| Formula | Functional | Remark | Thermochemical reaction threshold ΔE(0 K) [eV] |
|---|---|---|---|
| the gas-phase dissociative ionization e⁻ + IrMeF3 → IrMeF2 + F⁺ + 2 e⁻ | r2SCAN-D4//ωB97X-D3(BJ) | not checked against measurements; a ground state's spin is unsure | 20.67 |